EAM (force field) gives Au (Fm-3m) (-1.5% biaxial strain in the (111) plane) an energy relative to the unstrained cell of 5.053 meV/atom and a mean in-plane stress, positive in tension of -3.278 GPa.
PET-OMAD-S (machine-learned potential) gives Cu3Au-type Pt3In (+1.6% uniaxial strain along [110], other dimensions held) an energy relative to the unstrained cell of 3.587 meV/atom and a uniaxial stress, positive in tension of 4.402 GPa.
PET-MAD-S 1.6+D3(BJ) (machine-learned potential) gives Mg2Cd3Se3Te2 (R3m) (-4.5% biaxial strain in the (10-10) plane, other dimensions held) an energy relative to the unstrained cell of 41.53 meV/atom and a mean in-plane stress, positive in tension of -5.409 GPa.
PET-MAD-S 1.6 (machine-learned potential) gives Nb4GaC3 (P6_3/mmc, No. 194) (-1.6% biaxial strain in the (0001) plane) an energy relative to the unstrained cell of 7.103 meV/atom and a mean in-plane stress, positive in tension of -5.646 GPa.
non-SCC DFTB (tight binding) predicts that low cristobalite (silicon(IV) oxide) (+4.5% shear strain between [001] and [110]) has an energy relative to the unstrained cell of 6.060 meV/atom and a shear stress of 3.196 GPa.
r2SCAN gives La4Y3AlO12 (P-1, No. 2) (+1.2% biaxial strain in the (100) plane) an energy relative to the unstrained cell of 2.549 meV/atom and a mean in-plane stress, positive in tension of 2.572 GPa.
PBEsol predicts that BaSrLaTaO6 (Cm, No. 8) (+1.5% uniaxial strain along [001]) has an energy relative to the unstrained cell of 1.744 meV/atom and a uniaxial stress, positive in tension of 2.543 GPa.
PET-OMAD-S (machine-learned potential) predicts that TiIrSi (Pnma) (+0.5% uniaxial strain along [001]) has an energy relative to the unstrained cell of 0.285 meV/atom and a uniaxial stress, positive in tension of 1.312 GPa.
r2SCAN gives Sr4In2Zn6Sn3Ge5 (Fmm2, No. 42) (-0.75% biaxial strain in the (001) plane) an energy relative to the unstrained cell of 1.003 meV/atom and a mean in-plane stress, positive in tension of -0.948 GPa.
PET-MAD-S 1.6 (machine-learned potential) gives Zn2GaAl (C2/m) (+1.2% biaxial strain in the (001) plane) an energy relative to the unstrained cell of 0.809 meV/atom and a mean in-plane stress, positive in tension of 0.769 GPa.
PET-MAD-S 1.6 (machine-learned potential) predicts that scheelite yttrium orthoniobate (+2% biaxial strain in the (001) plane) has an energy relative to the unstrained cell of 9.406 meV/atom and a mean in-plane stress, positive in tension of 5.846 GPa.
PBEsol gives Al2TeO6 (P-31m) (+3% biaxial strain in the (11-20) plane) an energy relative to the unstrained cell of 22.47 meV/atom and a mean in-plane stress, positive in tension of 12.47 GPa.
MACE-MPA-0 (machine-learned potential) predicts that Fe13Ge3 (Pm-3m, No. 221) (-0.75% biaxial strain in the (001) plane) has an energy relative to the unstrained cell of 0.762 meV/atom and a mean in-plane stress, positive in tension of -1.338 GPa.
r2SCAN+rVV10 predicts that graphite (carbon) (P6_3/mmc, No. 194) (+1.5% uniaxial strain along [1-100], other dimensions held) has an energy relative to the unstrained cell of 6.467 meV/atom and a uniaxial stress, positive in tension of 16.03 GPa.
PET-OMat-S (machine-learned potential) gives BeGa2Te4 (I-4, No. 82) (-1% biaxial strain in the (001) plane) an energy relative to the unstrained cell of 1.147 meV/atom and a mean in-plane stress, positive in tension of -0.638 GPa.
EAM (force field) gives TiCoNi2 (P4/mmm) (-1% biaxial strain in the (001) plane) an energy relative to the unstrained cell of 1.124 meV/atom and a mean in-plane stress, positive in tension of -1.511 GPa.
PET-OMat-S (machine-learned potential) predicts that AuPbBi (P3m1, No. 156) (-1% biaxial strain in the (0001) plane) has an energy relative to the unstrained cell of 0.851 meV/atom and a mean in-plane stress, positive in tension of -0.449 GPa.
r2SCAN predicts that a two-dimensional structure of SnGeS3 (+2% biaxial strain in its plane) has an energy relative to the unstrained cell of 2.544 meV/atom and a mean in-plane stress, positive in tension of 0.638 N/m.
MACE-MPA-0 (machine-learned potential) predicts that TiWAl10 (P312) (+1.5% biaxial strain in the (0001) plane, other dimensions held) has an energy relative to the unstrained cell of 5.949 meV/atom and a mean in-plane stress, positive in tension of 3.909 GPa.
vdW-DF-C09 gives In2GaAlSb4 (Amm2, No. 38) (+1% biaxial strain in the (001) plane) an energy relative to the unstrained cell of 1.347 meV/atom and a mean in-plane stress, positive in tension of 0.636 GPa.
PET-OMat-S (machine-learned potential) gives A15 niobium-three-tin (-3% biaxial strain in the (110) plane, other dimensions held) an energy relative to the unstrained cell of 36.88 meV/atom and a mean in-plane stress, positive in tension of -11.37 GPa.
GFN1-xTB (tight binding) gives ordered Sn0.1Ge0.3Si0.6 (Imm2, No. 44) (+2.25% shear strain between [001] and [010]) an energy relative to the unstrained cell of 1.527 meV/atom and a shear stress of 0.930 GPa.
CHGNet 0.3.0 (machine-learned potential) predicts that A15 trivanadium silicide (Pm-3n, No. 223) (-0.5% uniaxial strain along [110]) has an energy relative to the unstrained cell of 0.097 meV/atom and a uniaxial stress, positive in tension of -0.838 GPa.
MACE-MPA-0 (machine-learned potential) gives In3Ga4Sb4As3 (R3m) (+3.6% biaxial strain in the (0001) plane, other dimensions held) an energy relative to the unstrained cell of 25.05 meV/atom and a mean in-plane stress, positive in tension of 3.514 GPa.